Computed values

Q: What does TM give for the (100) facet of LaTi2Rh2 (I4/mmm) (4.3 Å film)?
A: The WF is 3.63 eV.

Q: What does DFT (PBEsol) give for Fe5Sn (P-3m1)?
A: The D(E) averaged from about 0.2 eV below to about 0.2 eV above E_F is 0.795 states/eV per atom, the spin polarization ratio near the Fermi energy is -22.91 %, the G_VRH is 67.93 GPa, the Hill-averaged Young's modulus is 179.8 GPa, the elastic stiffness constant C11 is 317.3 GPa and the elastic stiffness constant C12 is 131.2 GPa.

Task: estimate the DFT (r2SCAN) result for the (110) facet of Ba4Mg5La (P4/mmm) (11.8 Å film).
Answer: γ_surf 0.48 J m⁻²

Q: What does hybrid DFT (HSE06) give for the (10-11) facet of Ta7V6 (R-3m) (8.6 Å film)?
A: The D(E) averaged from about 0.2 eV below to about 0.2 eV above E_F is 0.756 states/eV per atom.

Task: estimate the r2SCAN+SOC result for Sc4PdNi2Cu (R-3m).
Answer: D(E) averaged from about 0.4 eV below to about 0.4 eV above E_F 0.646 states/eV per atom

Task: estimate the BEEF-vdW result for the (001) facet of Pd4Au3 (Immm) (9.9 Å film).
Answer: computed energy gap 0.00 eV

Q: What does r2SCAN+SOC give for a neutral Mg vacancy in MgGa3 (I4/mmm) (36-atom cell, Mg-rich) (remark: doubtful: it includes the strain energy of another functional's geometry)?
A: The defect formation energy is 0.57 eV.

Task: estimate the v2-sregTM result for Hf3TiS4 (Fmm2).
Answer: D(E) averaged from about 0.4 eV below to about 0.4 eV above E_F 0.164 states/eV per atom

Q: What does SCAN give for a neutral Ru-on-Pt antisite defect (RuPt) in Ru3Pt2 (I4/mmm) (25-atom cell)?
A: The D(E) averaged from about 0.4 eV below to about 0.4 eV above E_F is 0.952 states/eV per atom.

Q: What does DFT (LDA) give for a neutral Mg-on-Ni antisite defect (MgNi) in MgCu4Sn-type MgLaNi4 (24-atom cell, from the pure elements) (remark: doubtful: it includes the strain energy of another functional's geometry)?
A: The defect formation energy is 0.46 eV.

Q: What does DFT (r2SCAN) give for Nb2Zr2B3 (C2/m)?
A: The D(E) averaged from about 0.4 eV below to about 0.4 eV above E_F is 0.379 states/eV per atom, the G_VRH is 104.0 GPa, the Hill-averaged Young's modulus is 257.5 GPa, the Poisson's ratio (Voigt–Reuss–Hill average) is 0.237, the polycrystalline longitudinal sound velocity is 6.896 km s⁻¹ and the speed of sound (shear waves, polycrystal) is 4.046 km s⁻¹.

Q: What does DFT (r2SCAN) give for I incorporated on the Br sublattice (IBr) in rock-salt rubidium bromide (Fm-3m) (1 in 16)?
A: The substitution energy is 0.55 eV.

Task: estimate the DFT (r2SCAN) result for Sb incorporated on the Cr sublattice (SbCr) in WMo2Cr (F-43m) (1 in 8).
Answer: unit-cell parameter a 6.216 Å, ⟨d_NN⟩ (dopant site, 8-fold coordination) 2.780 Å and change in cell volume per atom 1.688 %

Task: estimate the DFT (PBEsol) result for a neutral Pd vacancy (site 5 of 7) in Pd13In3 (Amm2) (32-atom cell).
Answer: D(E) averaged from about 0.4 eV below to about 0.4 eV above E_F 0.841 states/eV per atom

Q: What does PBEsol+DMFT give for a (110) film of IrCoCuAl (about 8 Å thick, with Ru for the outermost Al)?
A: The long-time d-shell moment in the paramagnet (maximum over sites) is 1.108 μ_B, the maximum instantaneous local moment of a d shell is 1.713 μ_B and the effective mass enhancement is 2.018.

Task: estimate the hybrid DFT (HSE06) result for Pb incorporated on the Cu sublattice (PbCu) in MgCu2GeTe4 (I-42m) (1 in 10) (remark: doubtful: it includes the strain energy of another functional's geometry).
Answer: substitution energy 1.43 eV

Q: What does DFT (r2SCAN) give for the (100) surface of LaAuN (P4/nmm) (7.3 Å film)?
A: The γ_surf is 1.27 J m⁻².

Q: What does hybrid DFT (HSE06) give for a neutral Si-on-Ge antisite defect (SiGe) (site 5 of 7) in Ge7Si4C (Cm) (36-atom cell)?
A: The D(E) averaged from about 0.4 eV below to about 0.4 eV above E_F is 0.036 states/eV per atom.

Q: What does DFT (r2SCAN) give for a neutral In interstitial (In_i) in MgLa2InN (P4/mmm) (30-atom cell)?
A: The D(E) averaged from about 0.4 eV below to about 0.4 eV above E_F is 0.394 states/eV per atom.

Task: estimate the hybrid DFT (HSE06) result for Cs2PbGeSb2 (Cm).
Answer: excess enthalpy over a mechanical mixture of P63mc CsGeSb and P63mc CsPbSb 15.70 meV per atom

Task: estimate the DFT (r2SCAN) result for Sb incorporated on the Hf sublattice (SbHf) in dihafnium sulfide (Hf2S) (P63/mmc) (1 in 16).
Answer: D(E) averaged from about 0.4 eV below to about 0.4 eV above E_F 0.438 states/eV per atom

Task: estimate the HSEsol result for Zr2TiSn2Se10 (C2/m).
Answer: computed widest gap in the density of states around E_F 0.655 eV and computed ε(lowest unoccupied) − ε(highest occupied) 0.655 eV

Task: estimate the BEEF-vdW result for a neutral Ir-on-Zn antisite defect (IrZn) in Mg2Ir5ZnB2 (P4/mbm) (40-atom cell).
Answer: D(E) averaged from about 0.4 eV below to about 0.4 eV above E_F 0.410 states/eV per atom

Q: What does hybrid DFT (HSE06) give for Pt substituting for Ni (site 2 of 3) in WNi7 (P-6m2) (1 in 21) (remark: doubtful: it includes the strain energy of another functional's geometry)?
A: The substitution energy is -0.51 eV.